ReMoO6 in No. 99; r2SCAN; density of states N(E) averaged over approximately E_F ± 0.4 eV 0.173 states/eV per atom
RuNiGe4 in No. 166, neutral vacant Ni site, calculated in a cell of 24 atoms; PBE; density of states N(E) averaged over approximately E_F ± 0.4 eV 0.533 states/eV per atom